First-principles data

We ran r2SCAN+rVV10 on IrBr3 (P-31m) and found that its computed smallest direct band-gap energy E_g,dir is 1.90 eV and its computed fundamental gap including spin–orbit effects is 1.71 eV.